Computed values

Calculations on an F atom (in F5W; bonded to W; F-W 1.83 Å; one of 3 alike) of the adsorbed product of the step WF6 → WF5* + F* on bare (10$\bar{1}$0) face of GaN (adsorbed at an areal density of 1.01/nm²) with r2SCAN on r2SCAN+rVV10 geometries (remark: the product may have lower forms; less sure, as electrons probably drifted into a level that the hole pulls down) yield an atoms-in-molecules (AIM) charge on F with the core vacancy present and its charge counted of 0.05 e and a screening electrons gained by the adsorbate with the core hole (Bader count, which overstates charge transfer) of 0.37.